With r2SCAN, we obtain for NdCo₃Ga₂ (space group P6/mmm, no. 191) a D(EF) of 0.62 per eV per atom.